Compound  System  Theory  Remark  C_Q (e²qQ/h) of ⁶⁷Zn [MHz]  EFG tensor asymmetry
a-InGaZnO4 (cooling rate 270 K/ps)  Zn atom (neighbours O at 1.85, 1.93, 2.06 and 2.16 Å; nearest metal In at 2.98 Å; 2.73 Å from the defect) at interstitial H (charge +1; as a hydroxyl; nearest metals Zn at 2.6 Å, Zn at 2.6 Å, Zn at 2.7 Å, In at 2.9 Å and Ga at 3.1 Å)  r²SCAN  such values missed their lab check; a learned potential made the glass  -33.0  0.70